Computed values

Calculations on UPd4Al [F-43m] with PBEsol+SOC (remark: doubtful: a missing or small moment may come from starting with too little spin, or none) yield a density of states within about 0.2 eV of the Fermi level of 1.737 states/eV per atom.
Calculations on BaSrPBr [R3m] with r2SCAN (remark: doubtful) yield a hole mass (harmonic mean over directions) of 1.759 m_e.
With MACE-MPA-0 (machine-learned potential), we obtain for Mn2Al [I4/mmm] (remark: without LO-TO splitting) a highest zone-center phonon of 260 cm⁻¹.
Calculations on CrFe5Al4 [P4/mmm] with PBEsol+DMFT yield a theoretical band gap of 0.00 eV.
Calculations on Sr2HfNiO6 [P4/mmm] (ε_biax = -1.5% in the (110) plane) with PBEsol yield a volume of 12.1 Å³ per atom.
Calculations on Ni5Ag2Sb [I4/mmm] with MACE-MPA-0 (machine-learned potential) yield a shear modulus (Hill average) of 54.12 GPa, a Young's modulus (Hill average) of 143.9 GPa, an elastic constant C11 of 187.4 GPa, an elastic constant C12 of 105.8 GPa, an elastic constant C13 of 123.3 GPa and an elastic constant C33 of 183.6 GPa.
With MACE-MPA-0 (machine-learned potential), we obtain for VCoSi [P-62m] an elastic constant C44 of 144.8 GPa, a Poisson's ratio (Hill average) of 0.309, a longitudinal speed of sound in a polycrystal of 7.024 km/s, a transverse speed of sound in a polycrystal of 3.691 km/s and an elastic Debye temperature of 536.6 K.
Calculations on In4BAs4Sb [R3m] with MACE-MPA-0 (machine-learned potential) yield a volume of 27.8 Å³ per atom.
With PBEsol, we obtain for VTaGe [I4/mmm] a density of states within about 0.2 eV of the Fermi level of 0.855 states/eV per atom.
With PBEsol, we obtain for ZrTi2Pt3Si3 [P3m1] (ε_biax = +1% in the (0001) plane) a theoretical band gap of 0.94 eV.
With WC, we obtain for Mn3Fe2Pt [P3m1] (remark: not the ground state) a magnetic moment of 2.62 μB per atom.
Calculations on Mg5ZnS2Te4 [P3m1] with PET-MAD-S 1.6 (machine-learned potential) yield a volume of 28.9 Å³ per atom.
With OFR2, we obtain for La2Au6Al [P-3m1] (+1.6% uniaxial strain along [0001]) a density of states within about 0.2 eV of the Fermi level of 0.445 states/eV per atom.
With TM, we obtain for Heusler TiRu2Si a volume of 13.2 Å³ per atom.
Calculations on NaCaPbNbO6 [F-43m] with PBEsol yield a lowest optical phonon at the zone centre (negative if imaginary) of -208.8 cm⁻¹.
With HSE06, we obtain for TlGeTe3 [P21/m] (remark: doubtful: it includes the strain energy of another functional's geometry) a formation energy of 0.03 eV per atom.